{"formula": "Na2O", "sg": "Fm-3m, no. 225", "experiment": "density = 2.395 g/cm³, cohesive energy = 3.03 eV per atom (heats of formation)", "xc": "r2SCAN", "ρ_calc [g/cc]": 2.50, "formation energy ΔE_cp relative to the most competing phases [meV/atom]": -391, "E_coh per atom [eV/atom]": 3.03}
{"formula": "Na8GdGa5Ge6O24B2H8", "sg": "P-4, no. 81", "xc": "r2SCAN", "ρ_calc [g/cc]": 3.31, "formation energy ΔE_cp relative to the most competing phases [meV/atom]": 107, "E_coh per atom [eV/atom]": 4.47}
{"formula": "VAl23Te13S23", "sg": "P1, no. 1", "xc": "r2SCAN", "ρ_calc [g/cc]": 3.23, "formation energy ΔE_cp relative to the most competing phases [meV/atom]": 24, "E_coh per atom [eV/atom]": 4.07}
{"formula": "Rh3Ga2Co2Te8", "sg": "P-3m1, no. 164", "xc": "r2SCAN+rVV10", "ρ_calc [g/cc]": 7.46, "formation energy ΔE_cp relative to the most competing phases [meV/atom]": 143, "E_coh per atom [eV/atom]": 3.83, "total density of states (TDOS) at E_F [per eV per atom]": 0.50}
{"formula": "Ga6Co4K", "sg": "P4/mmm, no. 123", "case": "non-spin-polarized", "xc": "r2SCAN", "ρ_calc [g/cc]": 6.34, "E_coh per atom [eV/atom]": 3.39, "total density of states (TDOS) at E_F [per eV per atom]": 0.418}
{"formula": "RbNaBa5Sc4Sn4", "sg": "I4mm", "xc": "r2SCAN+rVV10", "ρ_calc [g/cc]": 3.97, "formation energy ΔE_cp relative to the most competing phases [meV/atom]": 67, "E_coh per atom [eV/atom]": 3.46, "total density of states (TDOS) at E_F [per eV per atom]": 0.59}
{"formula": "Rb2CO3", "sg": "P21/c", "experiment": "density = 3.47 g/cm³", "xc": "r2SCAN+rVV10", "ρ_calc [g/cc]": 3.71, "formation energy ΔE_cp relative to the most competing phases [meV/atom]": -285, "E_coh per atom [eV/atom]": 4.92}
{"formula": "Sn3B2S6", "sg": "R-3m, no. 166", "xc": "PBEsol", "ρ_calc [g/cc]": 4.03, "formation energy ΔE_cp relative to the most competing phases [meV/atom]": 191, "total density of states (TDOS) at E_F [per eV per atom]": 0.17}
{"formula": "AlAg2Zr3", "sg": "P4/mmm, no. 123", "xc": "r2SCAN", "ρ_calc [g/cc]": 7.34, "formation energy ΔE_cp relative to the most competing phases [meV/atom]": 79, "E_coh per atom [eV/atom]": 4.59, "total density of states (TDOS) at E_F [per eV per atom]": 0.81}
{"formula": "SnGa2Ir2", "sg": "P-4c2, no. 116", "xc": "r2SCAN", "ρ_calc [g/cc]": 12.45, "formation energy ΔE_cp relative to the most competing phases [meV/atom]": 50, "E_coh per atom [eV/atom]": 4.99, "total density of states (TDOS) at E_F [per eV per atom]": 0.10}
{"formula": "Ag7BiCu8Al16S32", "sg": "Cmm2", "xc": "r2SCAN", "ρ_calc [g/cc]": 3.81, "formation energy ΔE_cp relative to the most competing phases [meV/atom]": 85, "E_coh per atom [eV/atom]": 4.07}
{"formula": "ordered InSb0.25As0.25P0.5", "sg": "C2, no. 5", "xc": "r2SCAN+rVV10", "ρ_calc [g/cc]": 5.29, "formation energy ΔE_cp relative to the most competing phases [meV/atom]": 17, "E_coh per atom [eV/atom]": 3.24}